First-principles data

YAl3C3 in P63/mmc, No. 194 was studied in r2SCAN, where its formation energy equals -0.50 eV per atom. Within PBEsol, MgHgSbBr in R3m, No. 160 is found to have a formation energy of -0.34 eV per atom. Within PBE, CoPd3Cu2Sn6 in P-3m1, No. 164 (remark: doubtful: it includes the strain energy of another functional's geometry) is found to have a formation energy of -0.24 eV per atom. Cu2P2S7 in C2/m, No. 12 was studied in MACE-MPA-0 (machine-learned potential) (remark: doubtful: it relaxed to a cell whose proportions differ from the given one's by over 8%), where its formation energy equals -0.02 eV per atom. MgCo6P4 in P-6m2, No. 187 was studied in r2SCAN, where its formation energy equals -0.56 eV per atom. Measurements on ZrSiO4 (zircon, I41/amd) find a formation enthalpy of -2023.8 kJ/mol (298 K). Within revPBE, ZrSiO4 (zirconium orthosilicate) in Cmmm, No. 65 is found to have a formation energy of -2.61 eV per atom. HfV3O8 in Pm, No. 6 was studied in PBE, where its formation energy equals -2.58 eV per atom. TiSiC2 in P-4m2 was studied in PBE, where its formation energy equals -0.06 eV per atom.